First-principles data

At the MACE-MPA-0 (machine-learned potential) level, rhombohedral NaTiNBr (R3m, no. 160) shows a formation enthalpy of -1.12 eV atom⁻¹.
At the LDA level, monoclinic YScAl4N6 (Cm, no. 8) (remark: doubtful: it includes the strain energy of another functional's geometry) shows a formation enthalpy of -1.74 eV atom⁻¹.
According to r2SCAN, Hf3ZrSi4Se2S2 (I4mm) has a formation enthalpy of -1.20 eV atom⁻¹.
According to PBE, Ta2GaAg5 (P-4m2) has a formation enthalpy of 0.36 eV atom⁻¹.